DFT results

We ran r2SCAN+rVV10 on TaNb₅Te₁₂ (space group C2/m, no. 12) and found that its per-atom electron population of the occupied Ta(5d) states is 4.0, its centre of gravity of the occupied Ta 5d states with respect to the Fermi energy is -2.85 eV, its per-atom electron population of the occupied Nb(4d) states is 4.3, its centre of gravity of the occupied Nb 4d states with respect to the Fermi energy is -2.61 eV, its per-atom electron population of the occupied Te(5s) states is 1.8 and its centre of gravity of the occupied Te 5s states with respect to the Fermi energy is -11.50 eV.